A Ti substitutional on Mo in zirconium niobium molybdenum nitride (ZrNbMoN$_3$) (space group P$\bar{3}$m1, No. 164) (1 in every 8 substituted) was studied in r2SCAN, where its density of states within about 0.4 eV of the Fermi level equals 0.378 states/eV per atom. Within r2SCAN, a neutral Bi-on-Ni antisite in AuNiBi2 (space group P-3m1) (36-atom cell) is found to have a density of states within about 0.4 eV of the Fermi level of 0.428 states/eV per atom. Within PBEsol, Tl substituting for Mg in Mg2Pt (space group I4/mcm) (1 in 16) is found to have a density of states within about 0.4 eV of the Fermi level of 0.324 states/eV per atom. Within LDA, a neutral Sb vacancy in Sc5Si2Sb (space group Fmmm) (32-atom cell) is found to have a density of states within about 0.4 eV of the Fermi level of 1.276 states/eV per atom. A neutral interstitial H atom in zirconium sulfide (Zr$_2$S$_3$) (space group R$\bar{3}$, No. 148) (40-atom host supercell) was studied in PBEsol, where its density of states within about 0.4 eV of the Fermi level equals 0.404 states/eV per atom. Within HSE06, a neutral O interstitial in MnPt7 (space group I4/mmm) (32-atom cell) is found to have a density of states within about 0.4 eV of the Fermi level of 0.678 states/eV per atom, a spin polarisation near the Fermi level of -8.62 % and a largest spin moment on one atom of 4.418 μB. Within HSE06, a neutral Sc-on-Al antisite in Sc6Al2CN (space group Fm-3m) (40-atom cell) is found to have a density of states within about 0.4 eV of the Fermi level of 0.338 states/eV per atom. ruthenium platinum oxide (RuPt$_2$O$_6$) (space group P$\bar{3}$1m, No. 162) was studied in r²SCAN+rVV10+SOC, where its density of states within about 0.4 eV of the Fermi level equals 0.307 states/eV per atom, its largest spin moment on one atom equals 1.411 μB and its largest orbital moment on one atom, in size equals 0.065 μB.